First-principles data

Within r2SCAN+rVV10, an unsupported (010) nanosheet comprising 6 cationic layers of orthorhombic Pca21-HfO2 (polar axis c, with 2 × (O added as a peroxide) on each face per 26 Å² cell) (remark: not checked against measurements) is found to have a mean cation Bader charge in cation layer 1 (counted from the face with the higher vacuum level) of 2.58 e, a mean cation Bader charge in cation layer 2 (counted from the face with the higher vacuum level) of 2.66 e, a mean cation Bader charge in cation layer 3 (counted from the face with the higher vacuum level) of 2.66 e, a mean cation Bader charge in cation layer 4 (counted from the face with the higher vacuum level) of 2.66 e, a mean cation Bader charge in cation layer 5 (counted from the face with the higher vacuum level) of 2.66 e and a mean cation Bader charge in cation layer 6 (counted from the face with the higher vacuum level) of 2.66 e.
Within r2SCAN+rVV10, an unsupported (010) nanosheet comprising 8 cationic layers of orthorhombic Pca21-ZrO2 (polar axis c, bare) (remark: not checked against measurements) is found to have a mean cation Bader charge in cation layer 1 (counted from the surface, mean of both faces) of 2.58 e, a mean cation Bader charge in cation layer 2 (counted from the surface, mean of both faces) of 2.67 e, a mean cation Bader charge in cation layer 3 (counted from the surface, mean of both faces) of 2.68 e and a mean cation Bader charge in cation layer 4 (counted from the surface, mean of both faces) of 2.68 e.
a substrate-free Hf0.5Zr0.5O2 film 6 cation layers thick, cut parallel to the (100) plane of the antipolar Pbca crystal (indexed on a 10.0 × 5.2 × 5.1 Å cell, Hf and Zr in alternate planes, at -1.5% biaxial strain, bare) was studied in r2SCAN+rVV10 (remark: not checked against measurements), where its mean cation Bader charge in cation layer 1 (counted from the face with the higher vacuum level) equals 2.60 e, its mean cation Bader charge in cation layer 2 (counted from the face with the higher vacuum level) equals 2.65 e, its mean cation Bader charge in cation layer 3 (counted from the face with the higher vacuum level) equals 2.66 e, its mean cation Bader charge in cation layer 4 (counted from the face with the higher vacuum level) equals 2.67 e, its mean cation Bader charge in cation layer 5 (counted from the face with the higher vacuum level) equals 2.66 e and its mean cation Bader charge in cation layer 6 (counted from the face with the higher vacuum level) equals 2.58 e.